BiInMg2N4 (space group Pmn21, #31) by Boltzmann equation in the hybrid HSE06 -> off-diagonal fraction κ_OD/κ_L at 300 K from phonon Boltzmann transport at the HSE06 level 0.26 %, lattice thermal conductivity anisotropy ratio κ_max/κ_min at 300 K (BTE, HSE06) 1.69, HSE06 Boltzmann-transport lattice thermal conductivity κ_l along the poorest-conducting direction at 300 K 34.71 W/m-K, HSE06 average phonon linewidth-to-frequency ratio at 300 K 0.4 %, average lattice thermal conductivity at 300 K from the Boltzmann transport equation (HSE06) 44.93 W/m-K
AsCuGeTe (space group R3m, #160) by Boltzmann equation in the hybrid HSE06 -> off-diagonal fraction κ_OD/κ_L at 300 K from phonon Boltzmann transport at the HSE06 level 0.43 %, average fractional linewidth Γ/ω at T = 300 K from the HSE06 phonon BTE 0.92 %
Li4TiO4 (space group Cmcm) by Boltzmann equation in the hybrid HSE06 -> off-diagonal fraction κ_OD/κ_L at 300 K from phonon Boltzmann transport at the HSE06 level 9.00 %, lattice thermal conductivity anisotropy ratio κ_max/κ_min at 300 K (BTE, HSE06) 1.43, smallest principal value of the lattice thermal conductivity tensor at 300 K (HSE06) 7.50 W/m-K, average fractional linewidth Γ/ω at T = 300 K from the HSE06 phonon BTE 2.40 %, average lattice thermal conductivity at 300 K from the Boltzmann transport equation (HSE06) 8.89 W/m-K
La3WO6(BO3) (space group P63) by Boltzmann equation in the hybrid HSE06 -> off-diagonal fraction κ_OD/κ_L at 300 K from phonon Boltzmann transport at the HSE06 level 24.59 %, lattice thermal conductivity anisotropy ratio κ_max/κ_min at 300 K (BTE, HSE06) 1.17, smallest principal value of the lattice thermal conductivity tensor at 300 K (HSE06) 1.69 W/m-K, average fractional linewidth Γ/ω at T = 300 K from the HSE06 phonon BTE 3.12 %, average lattice thermal conductivity at 300 K from the Boltzmann transport equation (HSE06) 1.78 W/m-K
strontium pyroantimonate weberite by Boltzmann equation in the hybrid HSE06 -> off-diagonal fraction κ_OD/κ_L at 300 K from phonon Boltzmann transport at the HSE06 level 13.50 %, maximum-to-minimum directional phonon thermal conductivity ratio at 300 K from HSE06 1.17, smallest principal value of the lattice thermal conductivity tensor at 300 K (HSE06) 3.50 W/m-K, HSE06 average phonon linewidth-to-frequency ratio at 300 K 2.3 %, average lattice thermal conductivity at 300 K from the Boltzmann transport equation (HSE06) 3.81 W/m-K
O6PtSr4 (space group R-3c, #167) by Boltzmann equation in the hybrid HSE06 -> off-diagonal fraction κ_OD/κ_L at 300 K from phonon Boltzmann transport at the HSE06 level 11.10 %, lattice thermal conductivity anisotropy ratio κ_max/κ_min at 300 K (BTE, HSE06) 1.15, smallest principal value of the lattice thermal conductivity tensor at 300 K (HSE06) 3.13 W/m-K, average fractional linewidth Γ/ω at T = 300 K from the HSE06 phonon BTE 2.01 %, average lattice thermal conductivity at 300 K from the Boltzmann transport equation (HSE06) 3.29 W/m-K
antifluorite Mg2Ge (space group Fm-3m) by Boltzmann equation in the hybrid HSE06 -> off-diagonal fraction κ_OD/κ_L at 300 K from phonon Boltzmann transport at the HSE06 level 2.14 %, lattice thermal conductivity anisotropy ratio κ_max/κ_min at 300 K (BTE, HSE06) 1.00, HSE06 Boltzmann-transport lattice thermal conductivity κ_l along the poorest-conducting direction at 300 K 9.50 W/m-K, average fractional linewidth Γ/ω at T = 300 K from the HSE06 phonon BTE 1.24 %, average lattice thermal conductivity at 300 K from the Boltzmann transport equation (HSE06) 9.50 W/m-K, HSE06 mean lattice thermal conductivity κ_lat at 300 K including boundary scattering in 20 nm grains 4.73 W/m-K; vs measured: thermal conductivity 0.1 W/(cm K) (298 K, modulated Angström method)
CuInTeS (space group I212121) by Boltzmann equation in the hybrid HSE06 -> off-diagonal fraction κ_OD/κ_L at 300 K from phonon Boltzmann transport at the HSE06 level 2.08 %, lattice thermal conductivity anisotropy ratio κ_max/κ_min at 300 K (BTE, HSE06) 1.17, HSE06 Boltzmann-transport lattice thermal conductivity κ_l along the poorest-conducting direction at 300 K 4.22 W/m-K, HSE06 average phonon linewidth-to-frequency ratio at 300 K 3.0 %, average lattice thermal conductivity at 300 K from the Boltzmann transport equation (HSE06) 4.57 W/m-K